Crystal, System, Theory, Remark, Mean length of the O-Ta bonds to the surface [Å], Mean Bader charge of a molecule's largest adsorbed fragment [e], Change in the cell's dipole moment from the uninhibited surface (positive if its positive end points outward) [e Å]
a-Ta₂O₅ with a surface OH coverage of 4.7 per nm², "inhibitor layer of butylphosphonic acid (bound by BuPO3H2 + OH* → PC4H10O3* + H2O), 1.27 nm² supercell, coverage of 0.8 molecules/nm²", r2SCAN+rVV10, one patch of a glass that a learned potential made; sensitive to the site; the slab has a lower form, 2.13, -0.66, -0.03